Computed values

crystal & case & functional & remark & surface work function [eV] & work function change relative to the unmodified surface [eV] \\
\hline
F/Rh(111) with 12.1 F atoms nm⁻² adsorbed on the originally clean surface & surface unit cell of 0.75 nm² & RPBE//r2SCAN+rVV10 & a rebuilt layer, which a real surface needn't reach; r2SCAN+rVV10 missed its lab check on level shifts; r2SCAN+rVV10's magnetism here may be an artefact & 6.33 & 1.34 \\
initially bare Co(0001), after adsorbing 1.6 H per nm² & 0.63 nm² cell & rev-vdW-DF2//r2SCAN+rVV10 & r2SCAN+rVV10 missed its lab check on level shifts & 5.23 & -0.01 \\